| Compound | Space group | Functional | Remark | Mixing enthalpy with respect to R-3m Ba3Sc4O9 and R-3m Sr3Sc4O9 [meV atom⁻¹] |
|---|---|---|---|---|
| BaSr2Sc4O9 (barium strontium scandium oxide) | R-3m, no. 166 | DFT (r2SCAN) | doubtful: the cell and its end members may not have kept one structure | -7.366 |